{"formula": "Ba₄N₂FBr", "sg": "R-3m, rhombohedral", "case": "C atom occupying a N lattice site (CN), on 1 of 8 sublattice sites", "xc": "GGA-PBEsol", "total spin moment m_s of the cell [Bohr magnetons]": 1, "maximum local spin moment [Bohr magnetons]": 0.623}
{"formula": "Ge₂SiN₄", "sg": "I4₁/amd, tetragonal", "case": "Ga atom occupying a Ge lattice site (GaGe), on 1 of 8 sublattice sites", "xc": "GGA-PBEsol", "remark": "doubtful", "total spin moment m_s of the cell [Bohr magnetons]": 0.047, "maximum local spin moment [Bohr magnetons]": 0.006}
{"formula": "Sr2CaWN4", "sg": "Pmn21", "case": "Nb substituting for W, 1 in 4", "xc": "r2SCAN+D3(BJ)", "total spin moment m_s of the cell [Bohr magnetons]": 0.990, "maximum local spin moment [Bohr magnetons]": 0.345}
{"formula": "ZrSiO4", "sg": "I41/amd", "case": "Be substituting for Si, 12.5% Be", "xc": "r2SCAN+rVV10", "total spin moment m_s of the cell [Bohr magnetons]": 2, "maximum local spin moment [Bohr magnetons]": 0.337}
{"formula": "Sr₄Cr₃O₁₀", "sg": "I4/mmm, tetragonal", "case": "N atom occupying an O lattice site (NO) (site 2 of 4), dopant: N, 10%", "xc": "HSE", "remark": "not the ground state", "total spin moment m_s of the cell [Bohr magnetons]": 5, "maximum local spin moment [Bohr magnetons]": 2.273}
{"formula": "GdSF", "sg": "P4/nmm", "case": "neutral F interstitial, 24-atom cell", "xc": "HSE", "remark": "doubtful", "total spin moment m_s of the cell [Bohr magnetons]": 55.5, "maximum local spin moment [Bohr magnetons]": 6.856}
{"formula": "rhombohedral ScCuO₂", "case": "Te atom occupying a Cu lattice site (TeCu), on 1 of 7 sublattice sites", "xc": "r2SCAN+rVV10", "total spin moment m_s of the cell [Bohr magnetons]": 1, "maximum local spin moment [Bohr magnetons]": 0.121}
{"formula": "AgNi₂GaF₈", "sg": "Cmmm, orthorhombic", "case": "neutral Ag antisite on the Ni site (AgNi), 24 atoms per supercell", "xc": "rMS-RPBEl", "total spin moment m_s of the cell [Bohr magnetons]": 4.999, "maximum local spin moment [Bohr magnetons]": 1.756}
{"formula": "hexagonal magnesium boron nitride", "case": "Ge atom occupying a B lattice site (GeB), dopant: Ge, 25%", "xc": "r2SCAN0", "total spin moment m_s of the cell [Bohr magnetons]": 1, "maximum local spin moment [Bohr magnetons]": 0.221}
{"formula": "La₃TaO₇", "sg": "P-1, triclinic", "case": "N atom occupying an O lattice site (NO) (site 6 of 7), on 1 of 28 sublattice sites", "xc": "r2SCAN+D3(BJ)", "total spin moment m_s of the cell [Bohr magnetons]": 1, "maximum local spin moment [Bohr magnetons]": 0.706}
{"formula": "BaSrMnO4", "sg": "I4mm", "case": "In substituting for Mn, 1 in 4", "xc": "SCAN+rVV10", "total spin moment m_s of the cell [Bohr magnetons]": 2, "maximum local spin moment [Bohr magnetons]": 2.640}
{"formula": "ordered Ga₀.₇₅Al₀.₂₅Se", "sg": "P3m1, trigonal", "case": "As atom occupying a Se lattice site (AsSe) (site 5 of 8), on 1 of 24 sublattice sites", "xc": "LDA", "remark": "doubtful", "total spin moment m_s of the cell [Bohr magnetons]": 0.000, "maximum local spin moment [Bohr magnetons]": 0.000}